DFT results

- VTiN2 (P4/mmm, tetragonal), Rh as a dilute alloying solute: DFT-r2SCAN (remark: it replaces V; with a chemical potential of -1.68 eV for the replaced atom) heat of solution from its element 2.60 eV
- NiCoSi4 (P4/mmm, tetragonal), Mn as a dilute alloying solute: DFT-r2SCAN (remark: it replaces Co; with a chemical potential of -1.49 eV for the replaced atom) heat of solution from its element -0.11 eV
- Ag8Ca3 (Im-3m, cubic), Y as a dilute alloying solute: DFT-r2SCAN (remark: it replaces Ca; with a chemical potential of -0.65 eV for the replaced atom) heat of solution from its element -0.39 eV
- NiCrSi (Pnma, orthorhombic), Ga as a dilute alloying solute: DFT-r2SCAN (remark: it replaces Si; with a chemical potential of -0.9 eV for the replaced atom) heat of solution from its element -0.14 eV
- V3B2 (P4/mbm), dilute S solute: DFT-r2SCAN (remark: it replaces B; with a chemical potential of -1.99 eV for the replaced atom) heat of solution from its element -1.62 eV
- AlAg2Sc (Fm-3m, cubic), Si as a dilute alloying solute: DFT-r2SCAN (remark: it replaces Ag; with a chemical potential of -0.07 eV for the replaced atom) heat of solution from its element 0.09 eV
- Ti3AlC4 (Pm-3m), dilute Si solute: DFT-r2SCAN (remark: it replaces Al; with a chemical potential of -0.39 eV for the replaced atom) heat of solution from its element -0.10 eV
- ZrRhSn (P-62c), dilute Ta solute: DFT-r2SCAN (remark: it replaces Zr; with a chemical potential of -1.39 eV for the replaced atom) heat of solution from its element 0.31 eV